Pt₆GaSn [P4/mmm] by r2SCAN (remark: metallic, and in good metals electrons carry most of the heat) => bulk modulus divided by modulus of rigidity 3.07, longitudinal sound velocity vL 4.28 km s⁻¹, transverse elastic wave velocity vt 2.04 km s⁻¹, Debye-averaged speed of sound 2.29 km s⁻¹, Debye temperature (ΘD) 273 K, glass limit of κ_lat 0.74 W/mK